DFT results

1. CaMnRh [P4/nmm]: r2SCAN magnitude of the Mn quadrupole coupling constant 3.94 MHz, highest nuclear quadrupole resonance frequency of manganese 1.10 MHz, electric field gradient Vzz at Rh 0.51 ×10²¹ V/m², Rh quadrupolar asymmetry parameter ηQ 0.69
2. tetragonal Ti2FeIr2CuIn2 [P-4m2]: r2SCAN magnitude of the In quadrupole coupling constant 47.5 MHz, highest nuclear quadrupole resonance frequency of indium 7.39 MHz
3. monoclinic BiZnFeO5 [P21/c]: r2SCAN+U magnitude of the Zn quadrupole coupling constant 18.3 MHz, highest nuclear quadrupole resonance frequency of zinc 5.46 MHz, electric field gradient Vzz at Fe 5.80 ×10²¹ V/m², Fe quadrupolar asymmetry parameter ηQ 0.15
4. tetragonal MnIrZn2 [I4/mmm]: r2SCAN magnitude of the Zn quadrupole coupling constant 12.0 MHz, highest nuclear quadrupole resonance frequency of zinc 3.61 MHz
5. monoclinic Y4RuAl [C2/c]: r2SCAN magnitude of the Al quadrupole coupling constant 6.85 MHz, highest nuclear quadrupole resonance frequency of aluminum 1.96 MHz
6. tetragonal SrCuMg30O32 [P4/mmm]: r2SCAN+U magnitude of the Cu quadrupole coupling constant 96.9 MHz, highest nuclear quadrupole resonance frequency of copper 48.4 MHz
7. orthorhombic BaSrSn [Pnma]: r2SCAN magnitude of the Sr quadrupole coupling constant 13.4 MHz, highest nuclear quadrupole resonance frequency of strontium 2.22 MHz, electric field gradient Vzz at Sn -1.52 ×10²¹ V/m², Sn quadrupolar asymmetry parameter ηQ 0.90
8. orthorhombic MnIn2OsO8 [Cmmm]: r2SCAN+U magnitude of the In quadrupole coupling constant 127 MHz, highest nuclear quadrupole resonance frequency of indium 20.5 MHz
9. tetragonal PdPt2Zn4 [I4/mmm]: r2SCAN magnitude of the Zn quadrupole coupling constant 23.5 MHz, highest nuclear quadrupole resonance frequency of zinc 6.76 MHz
10. SrCaCuSi3 [Fmmm]: r2SCAN magnitude of the Ca quadrupole coupling constant 0.233 MHz, highest nuclear quadrupole resonance frequency of calcium 0.050 MHz, electric field gradient Vzz at Cu 5.72 ×10²¹ V/m², Cu quadrupolar asymmetry parameter ηQ 0.05, magnitude of the Cu quadrupole coupling constant 30.4 MHz, highest nuclear quadrupole resonance frequency of copper 15.2 MHz
11. KAlPo2 [I4/mcm]: r2SCAN+rVV10 magnitude of the Al quadrupole coupling constant 1.07 MHz, highest nuclear quadrupole resonance frequency of aluminum 0.321 MHz, electric field gradient Vzz at Po -63.8 ×10²¹ V/m², Po quadrupolar asymmetry parameter ηQ 0.44
12. Ag5VS4Br2 [Amm2]: r2SCAN magnitude of the Br quadrupole coupling constant 101 MHz, highest nuclear quadrupole resonance frequency of bromine 53.4 MHz
13. monoclinic Na5EuTaP4 [Cc]: r2SCAN magnitude of the Ta quadrupole coupling constant 574 MHz, highest nuclear quadrupole resonance frequency of tantalum 122 MHz
14. SrZn3Sb3 [P63/m]: r2SCAN+rVV10 magnitude of the Zn quadrupole coupling constant 5.75 MHz, highest nuclear quadrupole resonance frequency of zinc 1.72 MHz, electric field gradient Vzz at Sb 8.57 ×10²¹ V/m², Sb quadrupolar asymmetry parameter ηQ 0.30, magnitude of the Sb quadrupole coupling constant 113 MHz, highest nuclear quadrupole resonance frequency of antimony 33.2 MHz
15. monoclinic double perovskite strontium cobalt tungstate: r2SCAN+U magnitude of the Co quadrupole coupling constant 103 MHz, highest nuclear quadrupole resonance frequency of cobalt 22.2 MHz, electric field gradient Vzz at W 1.44 ×10²¹ V/m², W quadrupolar asymmetry parameter ηQ 0.57
16. orthorhombic LuPtGe [Pnma]: r2SCAN magnitude of the Ge quadrupole coupling constant 31.9 MHz, highest nuclear quadrupole resonance frequency of germanium 5.30 MHz